DFT results

| Formula | Functional | Density of electronic states g(E) within roughly 0.4 eV on either side of the Fermi level [states/eV per atom] |
|---|---|---|
| D019 WIr3 | GGA-PBEsol | 0.552 |